{"formula": "ZnSb", "sg": "No. 2", "xc": "r2SCAN+rVV10", "abs(CQ) for Sb [MHz]": 394, "maximum antimony nuclear quadrupole resonance (NQR) frequency [MHz]": 116}
{"formula": "δ-AlO(OH)", "sg": "No. 31", "xc": "DFT-r2SCAN", "abs(CQ) for H [MHz]": 0.143, "maximum hydrogen nuclear quadrupole resonance (NQR) frequency [MHz]": 0.110}
{"formula": "BaRh₁₂B₆", "sg": "No. 166", "xc": "DFT-r2SCAN", "abs(CQ) for B [MHz]": 0.528, "maximum boron nuclear quadrupole resonance (NQR) frequency [MHz]": 0.284}
{"formula": "SrLa₂Mg", "sg": "No. 71", "xc": "DFT-r2SCAN", "abs(CQ) for La [MHz]": 60.6, "maximum lanthanum nuclear quadrupole resonance (NQR) frequency [MHz]": 11.7, "zz component of the Mg electric-field-gradient tensor in its principal axis system [×10²¹ V/m²]": 0.32, "ηQ(Mg)": 0.57, "abs(CQ) for Mg [MHz]": 1.53, "maximum magnesium nuclear quadrupole resonance (NQR) frequency [MHz]": 0.436}
{"formula": "SrMnAsF", "sg": "No. 129", "xc": "DFT-r2SCAN", "abs(CQ) for Mn [MHz]": 15.2, "maximum manganese nuclear quadrupole resonance (NQR) frequency [MHz]": 4.55, "zz component of the As electric-field-gradient tensor in its principal axis system [×10²¹ V/m²]": -3.12, "ηQ(As)": 0.00, "abs(CQ) for As [MHz]": 23.5, "maximum arsenic nuclear quadrupole resonance (NQR) frequency [MHz]": 11.7}
{"formula": "Cu₂MnInS₄", "sg": "No. 121", "xc": "DFT-r2SCAN", "abs(CQ) for Mn [MHz]": 4.68, "maximum manganese nuclear quadrupole resonance (NQR) frequency [MHz]": 1.40, "zz component of the In electric-field-gradient tensor in its principal axis system [×10²¹ V/m²]": -0.16, "ηQ(In)": 0.00, "abs(CQ) for In [MHz]": 2.92, "maximum indium nuclear quadrupole resonance (NQR) frequency [MHz]": 0.487}
{"formula": "Sr₂TiPd₃Sb₄", "sg": "No. 115", "xc": "DFT-r2SCAN", "abs(CQ) for Ti [MHz]": 1.34, "maximum titanium nuclear quadrupole resonance (NQR) frequency [MHz]": 0.286}
{"formula": "VMnSi₄", "sg": "No. 12", "xc": "DFT-r2SCAN", "abs(CQ) for Mn [MHz]": 12.9, "maximum manganese nuclear quadrupole resonance (NQR) frequency [MHz]": 3.60}
{"formula": "Sc₂SbSe", "sg": "No. 59", "xc": "DFT-r2SCAN", "abs(CQ) for Sb [MHz]": 23.2, "maximum antimony nuclear quadrupole resonance (NQR) frequency [MHz]": 6.60, "zz component of the Se electric-field-gradient tensor in its principal axis system [×10²¹ V/m²]": -2.97, "ηQ(Se)": 0.67}
{"formula": "Ti₂PdCu", "sg": "No. 139", "xc": "DFT-r2SCAN", "abs(CQ) for Pd [MHz]": 88.9, "maximum palladium nuclear quadrupole resonance (NQR) frequency [MHz]": 26.7, "zz component of the Cu electric-field-gradient tensor in its principal axis system [×10²¹ V/m²]": -1.94, "ηQ(Cu)": 0.00, "abs(CQ) for Cu [MHz]": 10.3, "maximum copper nuclear quadrupole resonance (NQR) frequency [MHz]": 5.17}
{"formula": "Sr2CaPt4Sn3", "sg": "P-4m2", "xc": "DFT-r2SCAN", "abs(CQ) for Ca [MHz]": 2.83, "maximum calcium nuclear quadrupole resonance (NQR) frequency [MHz]": 0.605}
{"formula": "Sr₂CaPtO₆", "sg": "No. 14", "xc": "DFT-r2SCAN", "abs(CQ) for Ca [MHz]": 0.381, "maximum calcium nuclear quadrupole resonance (NQR) frequency [MHz]": 0.076}